Calculated properties

According to band alignment (HSE06, as a correction to r²SCAN), the (010) surface of TbMg4O(BO3)3 in Cm (remark: from the mean of two faces 0.9 eV apart; a learned potential puts a cut that couldn't be used 0.34 J/m² lower; the crystal distorts in a learned potential; 4f levels left out) has a conduction-band discontinuity ΔE_C with respect to GaN (HSE06 hybrid functional) of 1.19 eV, a hole barrier height Φ_h from GaN (HSE06) of 1.50 eV and a limiting band-offset barrier for carriers from GaN at the most stable face (HSE06) of 1.19 eV.
At the band alignment (HSE06, as a correction to r²SCAN) level, the (110) facet of thortveitite-type V₂Cd₂O₇ shows a conduction-band discontinuity ΔE_C with respect to GaN (HSE06 hybrid functional) of -0.83 eV, a hole barrier height Φ_h from GaN (HSE06) of 1.73 eV and a limiting band-offset barrier for carriers from GaN at the most stable face (HSE06) of -0.83 eV.
At the band alignment (HSE06, as a correction to r²SCAN) level, the (100) facet of MgSiO₃ in C2/c, no. 15 (remark: a learned potential puts a cut that couldn't be used 0.43 J/m² lower; the crystal distorts in a learned potential) shows a conduction-band discontinuity ΔE_C with respect to GaN (HSE06 hybrid functional) of 1.22 eV, a hole barrier height Φ_h from GaN (HSE06) of 1.69 eV and a limiting band-offset barrier for carriers from GaN at the most stable face (HSE06) of 1.22 eV.
According to band alignment (HSE06, as a correction to r²SCAN), the (111) surface of Ca2ZrO4 in Pbam has a conduction-band discontinuity ΔE_C with respect to GaN (HSE06 hybrid functional) of 2.69 eV, a hole barrier height Φ_h from GaN (HSE06) of -0.38 eV and a limiting band-offset barrier for carriers from GaN at the most stable face (HSE06) of -0.38 eV.